First-principles data

Crystal  Space group  Functional  Remark  Highest-frequency Γ mode without LO–TO splitting [cm⁻¹]
rhombohedral Hf2Al2C  R-3m, No. 166  r²SCAN  without LO-TO splitting  615
orthorhombic Nb3VPt8  Immm, No. 71  SevenNet-l3i5 (machine-learned potential)  without LO-TO splitting  207